| Crystal | Case | Functional | Remark | Shortest Si(adsorbate)-Cu(surface) bond length [Å] | Shortest N(adsorbate)-Cu(surface) bond length [Å] | Shortest H(adsorbate)-Cu(surface) bond length [Å] | Maximum change in Si–H bond length upon adsorption [Å] | Maximum change in Si–N bond length upon adsorption [Å] | Maximum change in C–N bond length upon adsorption [Å] |
|---|---|---|---|---|---|---|---|---|---|
| SiH3(NMe2) on the adsorbate-free Cu(110) surface | coverage 0.93 × 10¹⁴ cm⁻², molecular state | r2SCAN+rVV10 | at best metastable, as a reacted form is lower in r2SCAN+rVV10 | 2.41 | 2.10 | 1.61 | 0.209 | 0.120 | 0.023 |